Calculated properties

compound; symmetry; functional; calculated direct gap Eg^dir [eV]
HgTa₂O₆; P3̄1m; r2SCAN+rVV10; 2.81